First-principles data

According to AM05, PtAg2Au2 [Cm] has a density of electronic states g(E) within roughly 0.2 eV on either side of the Fermi level of 0.311 states/eV per atom.